Relaxed structures from a DFT study of Co substituting for Si at the (101) twin boundary in MnP-type NiSi

They can include metastable forms and reference structures, such as a clean host or a free molecule. Learned potentials proposed many of the starting structures, and made any amorphous part.

A slab (1 Co, 112 Ni and 111 Si atoms, net moment 1 μB), relaxed in r2SCAN with the first 40 atoms held:
224
Lattice="6.6893 7.5588 0 -6.6893 7.5588 0 0 0 38.27" pbc="T T F"
Ni -0.835 4.032 16.086
Ni -0.835 11.591 16.086
Ni 2.51 3.987 16.232
Si -2.513 5.596 16.167
Si 0.843 5.596 16.166
Si 4.176 5.596 16.167
Ni 2.51 11.546 16.232
Si 0.843 13.155 16.166
Ni -5.717 7.916 16.297
Ni -2.641 7.917 16.297
Ni 0.972 7.916 16.297
Ni 4.048 7.916 16.297
Ni -2.233 2.606 17.647
Ni 0.563 2.605 17.648
Ni -2.233 10.165 17.647
Ni 0.563 10.163 17.648
Si -0.835 8.24 17.679
Si 5.854 8.24 17.679
Si -4.179 8.942 17.774
Si 2.51 8.942 17.774
Si -4.178 5.164 18.203
Si 2.511 5.164 18.203
Si -0.835 4.461 18.295
Ni -2.232 6.383 18.331
Ni 0.562 6.382 18.329
Ni 4.457 6.383 18.331
Si -0.835 12.02 18.295
Ni 0.562 13.941 18.329
Ni -2.638 4.144 19.686
Ni 0.971 4.143 19.681
Ni -2.638 11.704 19.686
Ni 0.971 11.702 19.681
Si 0.845 1.825 19.814
Ni -4.18 7.777 19.752
Ni 2.509 7.777 19.752
Si -2.514 9.383 19.81
Si 0.845 9.383 19.814
Si 4.175 9.383 19.81
Ni -0.833 7.823 19.89
Ni 5.856 7.823 19.89
Ni -0.836 3.483 6.493
Ni 2.509 3.48 6.496
Si -4.181 5.721 6.548
Si 2.511 5.721 6.548
Ni -5.85 7.279 6.548
Ni -2.512 7.28 6.549
Ni 0.842 7.28 6.548
Ni 4.18 7.28 6.548
Ni -0.836 11.04 6.493
Ni 2.509 11.039 6.496
Si -0.835 5.726 6.551
Si -0.835 13.282 6.55
Si -0.836 1.274 7.085
Si -4.182 8.833 7.094
Si -0.836 8.831 7.086
Si 2.51 8.832 7.094
Si -2.506 3.148 7.88
Si 0.835 3.148 7.88
Si -2.506 10.707 7.88
Si 0.835 10.706 7.88
Si -2.507 6.268 8.539
Si 0.837 6.268 8.538
Si 4.184 6.268 8.539
Si 0.836 13.827 8.538
Ni -0.835 4.717 8.748
Ni 2.51 4.717 8.748
Ni -0.835 12.275 8.748
Ni 2.509 12.276 8.748
Ni 0.831 0.975 8.788
Ni -2.503 8.533 8.788
Ni 0.832 8.533 8.788
Ni 4.187 8.534 8.788
Ni -4.18 6.922 10.149
Ni 2.51 6.922 10.15
Ni -2.508 3.211 10.178
Ni 0.836 3.211 10.177
Ni -0.835 6.92 10.156
Ni 5.854 6.92 10.156
Ni -2.508 10.77 10.177
Ni 0.836 10.77 10.177
Si -0.837 1.619 10.32
Si -4.181 9.183 10.303
Si -0.837 9.178 10.319
Si 2.509 9.183 10.303
Si -0.834 4.714 10.988
Si 2.511 4.719 10.983
Si -0.834 12.273 10.988
Si 2.511 12.278 10.983
Si -5.854 6.638 11.704
Si -2.505 6.638 11.704
Si 0.835 6.638 11.704
Si 4.184 6.638 11.704
Si 0.837 2.176 12.283
Si -2.505 9.734 12.283
Si 0.837 9.735 12.282
Si 4.184 9.734 12.283
Ni -4.18 8.158 12.445
Ni 2.51 8.158 12.445
Ni -0.834 8.156 12.487
Ni 5.856 8.156 12.487
Ni -2.512 4.431 12.55
Ni 0.845 4.431 12.551
Ni -2.512 11.989 12.55
Ni 0.845 11.99 12.551
Ni -0.836 2.787 13.848
Ni -0.836 10.346 13.848
Ni -4.18 10.383 13.854
Ni 2.509 10.383 13.854
Ni -5.858 6.643 13.975
Ni -2.504 6.643 13.975
Ni 0.832 6.643 13.975
Ni 4.186 6.643 13.975
Si -0.836 5.077 14.112
Si -0.836 12.636 14.112
Si -4.18 5.074 14.173
Si 2.51 5.074 14.173
Si -4.18 8.181 14.673
Si 2.51 8.181 14.673
Si -0.835 8.146 14.798
Si 5.854 8.146 14.798
Si 0.834 2.522 15.405
Si -2.506 10.081 15.405
Si 0.834 10.081 15.405
Si 4.183 10.081 15.405
Si -2.501 6.313 20.575
Si 0.837 6.306 20.569
Si 4.182 6.308 20.569
Si 0.83 13.868 20.571
Si -0.835 4.374 21.184
Si -0.836 11.933 21.176
Si 2.511 4.405 21.304
Si 2.509 11.974 21.302
Si -4.178 8.865 21.809
Si 2.514 8.861 21.808
Si -0.852 1.31 21.863
Si -0.823 8.862 21.867
Ni -2.511 2.875 22.022
Ni 0.827 2.871 21.992
Ni -2.497 10.422 22.009
Ni 0.838 10.431 21.997
Ni -4.185 6.616 22.125
Ni -0.823 6.575 22.135
Ni 2.509 6.609 22.125
Ni -0.844 14.137 22.125
Ni -5.874 8.216 23.416
Ni -2.495 8.218 23.435
Ni 0.871 8.212 23.44
Ni -0.83 4.385 23.502
Ni 2.513 4.375 23.53
Ni 4.164 8.224 23.451
Ni -0.833 11.927 23.482
Ni 2.506 11.945 23.532
Si -2.505 5.949 23.664
Si 0.851 5.961 23.711
Si 4.186 5.955 23.68
Si 0.821 13.521 23.692
Si 0.807 2.853 24.249
Si -2.522 2.87 24.301
Si -2.493 10.417 24.28
Si 0.86 10.412 24.259
Si -4.211 8.477 24.956
Si -0.792 8.476 25
Si 5.849 8.505 25.009
Si 2.51 8.512 25.055
Si -0.837 12.948 25.63
Si -4.201 5.417 25.656
Si -0.797 5.413 25.67
Si 2.538 5.398 25.658
Ni -2.505 7.001 25.728
Ni 2.465 3.142 25.802
Ni -0.831 3.16 25.85
Ni -5.893 6.978 25.829
Ni 4.192 6.989 25.792
Ni -0.769 10.699 25.829
Ni 0.884 6.972 25.862
Ni 2.474 10.713 25.883
Si -2.528 9.916 27.105
Ni -2.495 4.739 27.18
Ni -4.262 8.427 27.207
Ni -0.77 8.466 27.242
Ni -2.503 12.263 27.238
Ni 0.828 12.385 27.232
Ni -0.826 0.934 27.287
Ni 0.92 4.809 27.278
Ni 2.468 8.497 27.345
Si 0.857 2.523 27.416
Si 0.774 10.081 27.542
Si 4.145 10.067 27.472
Si -2.467 6.926 27.922
Si 4.193 6.926 28.017
Si -5.861 6.991 28.21
Si 0.836 7.014 28.248
Si -0.813 5.022 28.804
Si -4.143 5.086 28.778
Si -0.895 12.616 28.872
Si 2.613 5.073 28.974
Co -1.535 10.387 29.008
Si -3.957 9.605 29.169
Si -0.837 2.064 29.283
Ni 0.854 11.226 29.447
Ni 0.958 3.515 29.477
Si 2.428 9.579 29.486
Ni -2.53 3.574 29.639
Ni -1.109 7.25 29.634
Ni -3.874 7.289 29.615
Ni 2.786 7.296 29.709
Ni 5.634 7.297 29.731
Ni -0.07 9.3 30.673
Ni -3.233 11.207 30.662
Si -2.246 9.011 30.792
Si -2.441 5.799 30.939
Ni -0.381 5.047 31.001
Ni -4.533 5.226 30.994
Si -5.772 7.186 31.025
Si 0.674 7.18 31.032
Si 4.207 5.871 31.089
Ni -0.341 12.728 31.055
Si 4.298 8.993 31.173
Ni -0.155 1.676 31.301
Ni 2.032 5.473 31.262
Ni -4.425 9.038 31.322
Ni 2.136 8.822 31.605
Si 1.205 10.882 31.691
Si 1.278 3.441 31.796

A slab (112 Ni and 112 Si atoms), relaxed in r2SCAN with the first 40 atoms held:
224
Lattice="6.6893 7.5588 0 -6.6893 7.5588 0 0 0 38.27" pbc="T T F"
Ni -0.835 4.032 16.086
Ni -0.835 11.591 16.086
Ni 2.51 3.987 16.232
Si -2.513 5.596 16.167
Si 0.843 5.596 16.166
Si 4.176 5.596 16.167
Ni 2.51 11.546 16.232
Si 0.843 13.155 16.166
Ni -5.717 7.916 16.297
Ni -2.641 7.917 16.297
Ni 0.972 7.916 16.297
Ni 4.048 7.916 16.297
Ni -2.233 2.606 17.647
Ni 0.563 2.605 17.648
Ni -2.233 10.165 17.647
Ni 0.563 10.163 17.648
Si -0.835 8.24 17.679
Si 5.854 8.24 17.679
Si -4.179 8.942 17.774
Si 2.51 8.942 17.774
Si -4.178 5.164 18.203
Si 2.511 5.164 18.203
Si -0.835 4.461 18.295
Ni -2.232 6.383 18.331
Ni 0.562 6.382 18.329
Ni 4.457 6.383 18.331
Si -0.835 12.02 18.295
Ni 0.562 13.941 18.329
Ni -2.638 4.144 19.686
Ni 0.971 4.143 19.681
Ni -2.638 11.704 19.686
Ni 0.971 11.702 19.681
Si 0.845 1.825 19.814
Ni -4.18 7.777 19.752
Ni 2.509 7.777 19.752
Si -2.514 9.383 19.81
Si 0.845 9.383 19.814
Si 4.175 9.383 19.81
Ni -0.833 7.823 19.89
Ni 5.856 7.823 19.89
Ni -0.836 3.482 6.493
Ni 2.509 3.48 6.496
Si -4.18 5.72 6.548
Si 2.51 5.721 6.548
Ni -5.849 7.279 6.548
Ni -2.512 7.279 6.549
Ni 0.841 7.279 6.548
Ni 4.179 7.279 6.549
Ni -0.836 11.04 6.493
Ni 2.509 11.038 6.496
Si -0.836 5.725 6.551
Si -0.835 13.282 6.55
Si -0.836 1.273 7.085
Si -4.181 8.832 7.094
Si -0.836 8.831 7.086
Si 2.509 8.832 7.094
Si -2.506 3.148 7.88
Si 0.835 3.147 7.88
Si -2.506 10.706 7.88
Si 0.835 10.706 7.88
Si -2.507 6.267 8.539
Si 0.837 6.268 8.538
Si 4.183 6.268 8.539
Si 0.836 13.826 8.538
Ni -0.835 4.716 8.748
Ni 2.51 4.716 8.748
Ni -0.835 12.274 8.748
Ni 2.509 12.275 8.748
Ni 0.831 0.974 8.788
Ni -2.503 8.533 8.788
Ni 0.832 8.533 8.788
Ni 4.187 8.533 8.788
Ni -4.18 6.922 10.15
Ni 2.509 6.922 10.15
Ni -2.508 3.211 10.178
Ni 0.836 3.211 10.178
Ni -0.836 6.919 10.156
Ni 5.854 6.919 10.156
Ni -2.508 10.769 10.177
Ni 0.835 10.769 10.178
Si -0.837 1.619 10.32
Si -4.181 9.183 10.303
Si -0.837 9.177 10.319
Si 2.508 9.183 10.303
Si -0.834 4.713 10.988
Si 2.511 4.719 10.983
Si -0.834 12.272 10.988
Si 2.511 12.278 10.983
Si -5.854 6.637 11.704
Si -2.506 6.638 11.704
Si 0.835 6.637 11.704
Si 4.184 6.638 11.704
Si 0.837 2.176 12.283
Si -2.505 9.734 12.283
Si 0.837 9.734 12.283
Si 4.184 9.734 12.283
Ni -4.18 8.157 12.445
Ni 2.51 8.157 12.445
Ni -0.834 8.155 12.487
Ni 5.856 8.155 12.488
Ni -2.512 4.43 12.55
Ni 0.845 4.431 12.551
Ni -2.512 11.989 12.55
Ni 0.845 11.99 12.551
Ni -0.836 2.787 13.848
Ni -0.836 10.346 13.848
Ni -4.18 10.383 13.854
Ni 2.509 10.382 13.854
Ni -5.858 6.643 13.975
Ni -2.504 6.643 13.975
Ni 0.832 6.643 13.975
Ni 4.185 6.643 13.975
Si -0.836 5.077 14.112
Si -0.836 12.636 14.112
Si -4.18 5.074 14.173
Si 2.509 5.074 14.173
Si -4.18 8.181 14.673
Si 2.51 8.181 14.673
Si -0.835 8.146 14.798
Si 5.854 8.145 14.798
Si 0.834 2.522 15.405
Si -2.506 10.081 15.405
Si 0.834 10.081 15.405
Si 4.183 10.08 15.405
Si -2.502 6.311 20.573
Si 0.834 6.306 20.57
Si 4.184 6.309 20.573
Si 0.83 13.866 20.569
Si -0.832 4.371 21.185
Si -0.835 11.93 21.178
Si 2.506 4.406 21.302
Si 2.51 11.969 21.296
Si -4.184 8.862 21.808
Si 2.513 8.86 21.811
Si -0.838 1.303 21.873
Si -0.835 8.867 21.866
Ni -2.503 2.868 22.014
Ni 0.83 2.867 22.013
Ni -2.506 10.427 22.007
Ni 0.835 10.431 21.996
Ni -4.186 6.612 22.12
Ni -0.83 6.577 22.132
Ni 2.505 6.61 22.121
Ni -0.834 14.133 22.131
Ni -2.521 8.216 23.431
Ni 0.852 8.216 23.429
Ni -0.825 4.375 23.5
Ni 2.505 4.366 23.53
Ni -5.847 8.225 23.451
Ni 4.171 8.211 23.451
Ni -0.826 11.933 23.491
Ni 2.503 11.937 23.519
Si -2.505 5.944 23.66
Si 4.179 5.945 23.666
Si 0.841 5.964 23.7
Si 0.836 13.527 23.691
Si -2.512 2.861 24.278
Si 0.826 2.863 24.291
Si -2.51 10.417 24.272
Si 0.854 10.412 24.262
Si -4.181 8.51 25.017
Si -0.821 8.485 24.976
Si 2.489 8.5 25.033
Si 5.851 8.495 25.016
Si -4.182 5.413 25.624
Si 2.482 5.405 25.636
Si -0.832 12.97 25.636
Si -0.826 5.399 25.66
Ni -2.51 6.987 25.736
Ni -5.853 7.002 25.833
Ni 0.844 6.96 25.844
Ni 4.163 6.991 25.762
Ni -0.823 10.713 25.802
Ni 2.508 10.707 25.849
Ni -0.856 3.146 25.856
Ni 2.51 3.149 25.862
Ni -2.522 4.725 27.191
Ni 4.136 4.777 27.153
Ni -0.796 8.45 27.191
Ni 0.872 12.36 27.186
Ni 0.84 4.797 27.273
Ni -4.157 8.502 27.293
Ni 2.442 8.456 27.319
Ni 5.835 8.479 27.285
Si 0.84 2.506 27.419
Si -2.416 10.061 27.392
Si 0.806 10.065 27.404
Si 4.116 10.042 27.478
Si -2.481 6.925 27.945
Si 4.137 6.915 28.001
Si -5.835 7.015 28.184
Si 0.765 6.994 28.244
Si -0.829 12.688 28.678
Si -4.176 5.036 28.79
Si -0.879 5.01 28.829
Si 2.564 5.008 28.924
Si -0.876 2.016 29.297
Si -4.187 9.484 29.385
Ni 0.775 11.097 29.402
Ni 0.875 3.507 29.48
Si 2.379 9.517 29.466
Ni -2.577 3.513 29.634
Si -1.465 10.448 29.575
Ni -3.925 7.228 29.664
Ni -1.169 7.205 29.692
Ni 2.728 7.226 29.707
Ni 5.583 7.241 29.709
Ni -3.296 10.992 30.788
Ni -0.233 9.206 30.94
Ni -0.503 12.556 30.93
Ni -0.482 4.976 31.024
Si -2.531 5.754 31.041
Si -5.905 7.048 31.046
Si 0.644 7.084 31.044
Ni 2.06 12.708 30.98
Si 4.104 5.763 31.058
Ni 1.95 5.314 31.187
Si -2.389 8.703 31.173
Si 4.218 8.975 31.162
Ni -0.256 1.548 31.327
Ni -4.564 8.846 31.533
Ni 2.069 8.765 31.587
Si 1.176 10.817 31.71
Si 1.124 3.316 31.814

A slab (1 Co, 112 Ni and 111 Si atoms, net moment 0.5 μB), relaxed in r2SCAN with the first 40 atoms held:
224
Lattice="6.6893 7.5588 0 -6.6893 7.5588 0 0 0 38.27" pbc="T T F"
Ni -0.835 4.032 16.086
Ni -0.835 11.591 16.086
Ni 2.51 3.987 16.232
Si -2.513 5.596 16.167
Si 0.843 5.596 16.166
Si 4.176 5.596 16.167
Ni 2.51 11.546 16.232
Si 0.843 13.155 16.166
Ni -5.717 7.916 16.297
Ni -2.641 7.917 16.297
Ni 0.972 7.916 16.297
Ni 4.048 7.916 16.297
Ni -2.233 2.606 17.647
Ni 0.563 2.605 17.648
Ni -2.233 10.165 17.647
Ni 0.563 10.163 17.648
Si -0.835 8.24 17.679
Si 5.854 8.24 17.679
Si -4.179 8.942 17.774
Si 2.51 8.942 17.774
Si -4.178 5.164 18.203
Si 2.511 5.164 18.203
Si -0.835 4.461 18.295
Ni -2.232 6.383 18.331
Ni 0.562 6.382 18.329
Ni 4.457 6.383 18.331
Si -0.835 12.02 18.295
Ni 0.562 13.941 18.329
Ni -2.638 4.144 19.686
Ni 0.971 4.143 19.681
Ni -2.638 11.704 19.686
Ni 0.971 11.702 19.681
Si 0.845 1.825 19.814
Ni -4.18 7.777 19.752
Ni 2.509 7.777 19.752
Si -2.514 9.383 19.81
Si 0.845 9.383 19.814
Si 4.175 9.383 19.81
Ni -0.833 7.823 19.89
Ni 5.856 7.823 19.89
Ni -0.836 3.483 6.493
Ni 2.509 3.48 6.497
Si -4.181 5.721 6.548
Si 2.511 5.721 6.548
Ni -5.85 7.279 6.548
Ni -2.513 7.28 6.549
Ni 0.842 7.28 6.548
Ni 4.181 7.279 6.548
Ni -0.835 11.039 6.493
Ni 2.509 11.039 6.497
Si -0.835 5.726 6.551
Si -0.835 13.282 6.55
Si -0.835 1.274 7.085
Si -4.182 8.832 7.094
Si -0.836 8.831 7.086
Si 2.51 8.832 7.094
Si -2.506 3.148 7.88
Si 0.835 3.148 7.88
Si -2.506 10.706 7.88
Si 0.836 10.706 7.88
Si -2.507 6.268 8.539
Si 0.837 6.268 8.538
Si 4.184 6.268 8.539
Si 0.836 13.827 8.538
Ni -0.835 4.717 8.748
Ni 2.51 4.717 8.748
Ni -0.835 12.274 8.749
Ni 2.509 12.276 8.748
Ni 0.831 0.975 8.788
Ni -2.503 8.533 8.788
Ni 0.832 8.533 8.788
Ni 4.188 8.533 8.788
Ni -4.18 6.922 10.15
Ni 2.51 6.922 10.15
Ni -2.508 3.211 10.178
Ni 0.836 3.211 10.178
Ni -0.835 6.919 10.156
Ni 5.854 6.92 10.156
Ni -2.508 10.769 10.178
Ni 0.836 10.77 10.178
Si -0.837 1.619 10.32
Si -4.181 9.183 10.303
Si -0.837 9.178 10.319
Si 2.509 9.183 10.303
Si -0.834 4.714 10.988
Si 2.511 4.719 10.983
Si -0.834 12.272 10.988
Si 2.511 12.278 10.983
Si -5.854 6.637 11.704
Si -2.505 6.638 11.704
Si 0.836 6.638 11.704
Si 4.184 6.638 11.705
Si 0.837 2.176 12.283
Si -2.505 9.734 12.283
Si 0.837 9.735 12.283
Si 4.184 9.734 12.283
Ni -4.18 8.158 12.445
Ni 2.51 8.158 12.445
Ni -0.833 8.156 12.487
Ni 5.856 8.156 12.487
Ni -2.512 4.431 12.55
Ni 0.845 4.431 12.551
Ni -2.512 11.989 12.551
Ni 0.845 11.99 12.551
Ni -0.836 2.787 13.848
Ni -0.836 10.346 13.848
Ni -4.181 10.383 13.854
Ni 2.509 10.383 13.854
Ni -5.858 6.643 13.975
Ni -2.504 6.643 13.975
Ni 0.832 6.643 13.975
Ni 4.186 6.643 13.975
Si -0.836 5.077 14.112
Si -0.835 12.636 14.112
Si -4.18 5.074 14.173
Si 2.51 5.074 14.173
Si -4.18 8.181 14.673
Si 2.51 8.181 14.673
Si -0.835 8.145 14.798
Si 5.854 8.146 14.798
Si 0.834 2.522 15.405
Si -2.506 10.081 15.405
Si 0.835 10.081 15.405
Si 4.183 10.081 15.405
Si -2.505 6.314 20.574
Si 0.842 6.308 20.57
Si 4.185 6.306 20.572
Si 0.826 13.867 20.571
Si -0.832 4.376 21.172
Si -0.835 11.929 21.188
Si 2.51 4.405 21.31
Si 2.507 11.972 21.298
Si -4.188 8.866 21.807
Si 2.518 8.859 21.809
Si -0.844 1.304 21.867
Si -0.825 8.868 21.865
Ni -2.504 2.872 22.007
Ni 0.825 2.871 22.005
Ni -2.503 10.428 22.008
Ni 0.84 10.43 22.006
Ni -4.193 6.616 22.117
Ni -0.823 6.58 22.122
Ni 2.517 6.608 22.13
Ni -0.843 14.132 22.135
Ni -5.87 8.217 23.436
Ni -2.511 8.219 23.416
Ni 0.87 8.218 23.435
Ni -0.83 4.372 23.479
Ni 2.512 4.383 23.545
Ni 4.178 8.211 23.451
Ni -0.833 11.94 23.505
Ni 2.507 11.93 23.523
Si -2.505 5.95 23.641
Si 0.843 5.961 23.691
Si 4.186 5.959 23.713
Si 0.831 13.52 23.693
Si -2.505 2.855 24.272
Si 0.814 2.862 24.275
Si -2.505 10.423 24.276
Si 0.856 10.42 24.277
Si -4.192 8.506 24.96
Si -0.82 8.499 24.956
Si 2.52 8.495 25.036
Si 5.847 8.489 25.032
Si -4.183 5.405 25.627
Si -0.833 5.398 25.612
Si 2.515 5.415 25.685
Ni -2.507 6.994 25.723
Si -0.842 12.967 25.674
Ni 2.491 3.152 25.83
Ni -5.851 6.988 25.814
Ni 0.833 6.988 25.812
Ni 4.182 6.983 25.846
Ni -0.818 10.709 25.825
Ni -0.86 3.14 25.86
Ni 2.535 10.702 25.865
Ni -2.504 4.753 27.169
Ni 0.825 4.773 27.201
Ni -4.196 8.469 27.205
Ni -0.817 8.47 27.204
Ni 0.848 12.331 27.201
Ni 4.184 4.766 27.26
Ni 2.524 8.499 27.301
Ni 5.842 8.498 27.301
Si 0.803 2.497 27.416
Si -2.507 10.057 27.368
Si 0.872 10.056 27.415
Si 4.183 10.076 27.562
Si -2.506 6.945 27.939
Si -5.749 6.984 28.133
Si 0.735 6.985 28.131
Si 4.184 7.02 28.124
Si -4.161 5.049 28.765
Si -0.852 5.049 28.766
Si 2.417 5.038 28.842
Si -0.742 12.598 28.841
Si -4.186 9.509 29.229
Si -0.83 9.509 29.227
Si -0.875 1.981 29.533
Ni 0.853 3.491 29.471
Si 2.55 9.54 29.532
Ni -2.508 10.946 29.548
Ni 0.821 11.049 29.471
Ni -2.507 3.615 29.636
Ni 2.411 7.277 29.586
Ni 5.953 7.277 29.588
Ni -3.87 7.26 29.7
Ni -1.143 7.261 29.7
Co 4.182 5.714 29.981
Ni -0.496 5.055 30.968
Ni 1.952 5.081 31.046
Si -2.506 5.796 30.997
Ni -0.274 12.643 31.045
Ni 2.173 12.613 30.968
Si -5.707 7.005 31.148
Si 0.695 7.005 31.148
Si -2.505 8.971 31.052
Si 4.183 7.566 31.224
Ni -4.76 9.086 31.308
Ni -0.249 9.087 31.304
Ni -0.508 1.125 31.587
Ni 2.186 8.683 31.587
Si 0.449 3.198 31.742
Si 1.23 10.757 31.743

A slab (1 Co, 112 Ni and 111 Si atoms, net moment 2.2 μB), relaxed in r2SCAN with the first 40 atoms held:
224
Lattice="6.6893 7.5588 0 -6.6893 7.5588 0 0 0 38.27" pbc="T T F"
Ni -0.835 4.032 16.086
Ni -0.835 11.591 16.086
Ni 2.51 3.987 16.232
Si -2.513 5.596 16.167
Si 0.843 5.596 16.166
Si 4.176 5.596 16.167
Ni 2.51 11.546 16.232
Si 0.843 13.155 16.166
Ni -5.717 7.916 16.297
Ni -2.641 7.917 16.297
Ni 0.972 7.916 16.297
Ni 4.048 7.916 16.297
Ni -2.233 2.606 17.647
Ni 0.563 2.605 17.648
Ni -2.233 10.165 17.647
Ni 0.563 10.163 17.648
Si -0.835 8.24 17.679
Si 5.854 8.24 17.679
Si -4.179 8.942 17.774
Si 2.51 8.942 17.774
Si -4.178 5.164 18.203
Si 2.511 5.164 18.203
Si -0.835 4.461 18.295
Ni -2.232 6.383 18.331
Ni 0.562 6.382 18.329
Ni 4.457 6.383 18.331
Si -0.835 12.02 18.295
Ni 0.562 13.941 18.329
Ni -2.638 4.144 19.686
Ni 0.971 4.143 19.681
Ni -2.638 11.704 19.686
Ni 0.971 11.702 19.681
Si 0.845 1.825 19.814
Ni -4.18 7.777 19.752
Ni 2.509 7.777 19.752
Si -2.514 9.383 19.81
Si 0.845 9.383 19.814
Si 4.175 9.383 19.81
Ni -0.833 7.823 19.89
Ni 5.856 7.823 19.89
Ni -0.835 3.483 6.493
Ni 2.509 3.48 6.496
Si -4.18 5.721 6.548
Si 2.511 5.721 6.548
Ni -5.85 7.279 6.548
Ni -2.512 7.28 6.549
Ni 0.842 7.279 6.548
Ni 4.18 7.279 6.549
Ni -0.835 11.04 6.493
Ni 2.509 11.039 6.496
Si -0.835 5.726 6.551
Si -0.835 13.282 6.55
Si -0.835 1.274 7.085
Si -4.181 8.832 7.094
Si -0.836 8.831 7.086
Si 2.51 8.832 7.094
Si -2.506 3.148 7.88
Si 0.835 3.147 7.88
Si -2.506 10.706 7.88
Si 0.835 10.706 7.88
Si -2.507 6.268 8.539
Si 0.837 6.268 8.538
Si 4.184 6.268 8.539
Si 0.836 13.827 8.538
Ni -0.835 4.716 8.748
Ni 2.51 4.717 8.748
Ni -0.835 12.274 8.749
Ni 2.509 12.275 8.748
Ni 0.831 0.974 8.788
Ni -2.503 8.533 8.788
Ni 0.832 8.533 8.788
Ni 4.188 8.533 8.788
Ni -4.18 6.922 10.15
Ni 2.51 6.922 10.15
Ni -2.508 3.211 10.178
Ni 0.836 3.211 10.178
Ni -0.835 6.919 10.156
Ni 5.854 6.919 10.156
Ni -2.508 10.769 10.178
Ni 0.836 10.769 10.177
Si -0.837 1.619 10.32
Si -4.181 9.183 10.303
Si -0.837 9.178 10.319
Si 2.509 9.183 10.303
Si -0.834 4.714 10.988
Si 2.511 4.719 10.983
Si -0.834 12.272 10.988
Si 2.511 12.278 10.983
Si -5.854 6.637 11.704
Si -2.505 6.638 11.704
Si 0.835 6.638 11.704
Si 4.184 6.638 11.705
Si 0.837 2.176 12.283
Si -2.505 9.734 12.283
Si 0.837 9.735 12.283
Si 4.184 9.734 12.283
Ni -4.18 8.157 12.445
Ni 2.51 8.157 12.445
Ni -0.834 8.156 12.487
Ni 5.856 8.155 12.488
Ni -2.512 4.43 12.55
Ni 0.845 4.431 12.551
Ni -2.512 11.989 12.55
Ni 0.845 11.99 12.551
Ni -0.836 2.787 13.849
Ni -0.836 10.346 13.848
Ni -4.18 10.383 13.854
Ni 2.509 10.383 13.854
Ni -5.858 6.643 13.975
Ni -2.504 6.643 13.975
Ni 0.832 6.643 13.975
Ni 4.186 6.643 13.975
Si -0.836 5.077 14.112
Si -0.836 12.636 14.112
Si -4.18 5.074 14.173
Si 2.51 5.074 14.173
Si -4.18 8.181 14.673
Si 2.51 8.181 14.673
Si -0.835 8.146 14.798
Si 5.854 8.145 14.798
Si 0.835 2.522 15.406
Si -2.506 10.081 15.405
Si 0.834 10.081 15.405
Si 4.183 10.08 15.405
Si -2.503 6.31 20.572
Si 0.833 6.306 20.569
Si 4.185 6.311 20.573
Si 0.833 13.867 20.57
Si -0.832 4.369 21.18
Si -0.834 11.932 21.178
Si 2.508 4.408 21.303
Si 2.509 11.966 21.302
Si -4.18 8.862 21.809
Si 2.51 8.865 21.807
Si -0.832 1.306 21.871
Si -0.836 8.863 21.869
Ni -2.502 2.869 22.012
Ni 0.835 2.869 22.012
Ni -2.504 10.428 22.01
Ni 0.831 10.43 22.003
Ni -4.182 6.612 22.12
Ni -0.831 6.574 22.128
Ni 2.505 6.613 22.12
Ni -0.833 14.139 22.128
Ni -5.837 8.222 23.45
Ni -2.516 8.216 23.433
Ni 0.849 8.219 23.435
Ni 4.17 8.221 23.436
Ni -0.825 4.374 23.49
Ni 2.509 4.373 23.531
Ni -0.829 11.939 23.485
Ni 2.502 11.939 23.53
Si -2.506 5.949 23.667
Si 0.845 5.964 23.695
Si 4.182 5.952 23.668
Si 0.836 13.527 23.689
Si -2.517 2.864 24.281
Si 0.851 2.866 24.291
Si -2.503 10.418 24.276
Si 0.826 10.423 24.274
Si -0.833 0.942 24.996
Si -4.176 8.506 25.027
Si -0.822 8.501 24.989
Si 2.496 8.509 25.018
Si -4.178 5.419 25.643
Si -0.825 5.407 25.619
Si -0.836 12.966 25.632
Si 2.498 5.399 25.655
Ni -2.497 6.997 25.75
Ni -0.841 3.151 25.834
Ni -5.852 6.999 25.829
Ni 0.844 6.979 25.83
Ni 4.172 6.996 25.75
Ni -0.845 10.71 25.837
Ni 2.486 10.714 25.85
Ni 2.539 3.142 25.869
Ni -2.481 4.749 27.177
Ni 4.184 4.732 27.179
Ni 0.801 4.795 27.225
Ni -0.794 8.467 27.224
Ni 0.848 12.392 27.185
Ni -4.167 8.491 27.297
Ni 2.47 8.475 27.285
Ni 5.851 8.479 27.258
Si 0.845 2.504 27.393
Si 4.14 10.058 27.436
Si 0.798 10.077 27.459
Si -2.418 10.045 27.595
Si 4.184 6.921 27.968
Si -2.447 6.975 27.976
Si -5.851 6.999 28.188
Si 0.781 7.03 28.216
Si -0.871 5.026 28.83
Si -4.102 5.125 28.763
Si 2.491 5.072 28.753
Si -0.864 12.557 28.776
Si -0.883 2.009 29.274
Ni 0.824 3.505 29.446
Si -4.205 9.546 29.387
Si 2.443 9.518 29.413
Ni 0.989 11.237 29.359
Co -0.779 9.684 29.48
Ni -2.564 3.534 29.625
Ni -3.905 7.242 29.672
Ni 2.75 7.23 29.662
Ni 5.621 7.249 29.667
Ni -2.63 11.201 29.666
Ni -1.104 7.184 29.756
Si 4.209 5.773 30.932
Ni -0.392 4.988 31.038
Ni 2.122 5.089 30.976
Si -2.488 5.728 30.986
Si 0.829 6.95 31.02
Si -5.865 7.015 31.029
Si -2.414 8.918 30.972
Ni -0.4 12.586 30.957
Ni 2.103 12.663 31.013
Si 4.234 8.953 31.143
Ni -0.254 1.493 31.308
Ni -4.559 8.842 31.491
Ni 2.076 8.792 31.515
Ni -0.323 8.781 31.645
Si 0.867 10.707 31.557
Si 1.095 3.26 31.774
